Simulation summary

formula	space group	theory	volume [Å³ per atom]
Mg3Sc4Ta	P4/mmm	MS-B86bl	23.0